According to r2SCAN+rVV10//rev-vdW-DF2, CH3NHC adsorbed on the Al/Co-terminated CoAl(110) surface (remark: the same calculation in rev-vdW-DF2 missed its lab check; the slab's lower magnetic state isn't used) has a ΔE_form with CH4, NH3 and H2 gases as the energy reference of 1.48 eV.
According to GGA-PBEsol, the Mo self-interstitial (Mo_i) in Mo (molybdenum) in Im-3m (molybdenum split-interstitial pair centered on an molybdenum lattice site, approx. ⟨22-1⟩-oriented) (remark: not checked against measurements) has an E_form of 7.62 eV.
According to r2SCAN+rVV10//rev-vdW-DF2, Ir(CH2CHCH) adsorbed on the Ir(111) surface (remark: the same calculation in rev-vdW-DF2 missed its lab check) has a formation energy with Ir(s), CH4(g) and H2(g) as reference states of 3.88 eV.
According to optB88-vdW//rev-vdW-DF2, Ti(CH3CH(CH3)O)3(NH3) adsorbed on N/Ti-terminated TiN(100) (remark: the same calculation in rev-vdW-DF2 missed its lab check) has an E_f [Ti(s)/CH4(g)/H2O(g)/NH3(g)/H2(g) references] of -0.90 eV.
According to RPBE//rev-vdW-DF2, star-C4 adsorbed on Rh(211) (star-C4: three bare carbon atoms around a fourth) (remark: the same calculation in rev-vdW-DF2 missed its lab check) has a formation energy w.r.t. CH4(g) + H2(g) of 7.97 eV.
At the optB88-vdW//rev-vdW-DF2 level, Ta(N(CH3)2)4(NH2) adsorbed on N-terminated ε-TaN(10-11) (remark: the same calculation in rev-vdW-DF2 missed its lab check; some starts fell apart, so it may be short-lived) shows a formation energy w.r.t. Ta(s) + CH4(g) + NH3(g) + H2(g) of 2.10 eV.
According to HISS, N on O's site in amorphous In-Zn oxide (In:Zn = 2:1) (at an O site originally bonded to In at 2.05 Å, In at 2.11 Å, In at 2.13 Å, Fermi level at the conduction band minimum, against ½N2 and ½O2) (remark: a learned potential made the glass; not checked against measurements, and a related check on crystals missed; one site in one model) has a defect formation energy, q = +1 of 5.92 eV and a defect formation energy, q = -1 of 3.95 eV.
At the HSE level, an N vacancy near the interface of Si3N4 on the polar faces of GaN (1.2 Å into the amorphous Si3N4 from interface 1, the Ga face, (0001), of GaN against Si3N4, at a site bonded to 1 Ga + 2 Si, Fermi level at the VBM of GaN, against N2 molecules) (remark: one site in one model; not checked against measurements) shows a formation energy (q = +3) of -0.33 eV, a formation energy (q = +2) of 0.83 eV, a formation energy (q = +1) of 1.39 eV, a formation energy (q = 0) of 4.10 eV and a formation energy (q = -1) of 7.00 eV.
According to HISS, molecular O2 at an interstitial site in a-InGaZnO4 (at a void-edge site hosting molecular O2 (S = 1) at q = 0, neither O coordinated to a metal, EF = EC, O2 gas reference) (remark: a learned potential made the glass; not checked against measurements, and a related check on crystals missed; without dispersion; one site in one model) has a defect formation energy, q = 0 of 0.19 eV.
According to r2SCAN+rVV10//rev-vdW-DF2, cyclic C(CHCH3)CCHCHCH adsorbed on Si-terminated NiSi2(111) (remark: the same calculation in rev-vdW-DF2 missed its lab check) has a formation energy w.r.t. CH4(g) + H2(g) of 7.73 eV.
According to RPBE//rev-vdW-DF2, RuO adsorbed on the Ru(10-11) surface (remark: the same calculation in rev-vdW-DF2 missed its lab check) has a formation energy with Ru(s), H2O(g) and H2(g) as reference states of 0.66 eV.
At the rev-vdW-DF2 level, CH3C adspecies on the Si termination of tetragonal MoSi2(112) (remark: this method missed its lab check) shows a formation energy w.r.t. CH4(g) + H2(g) of 1.38 eV.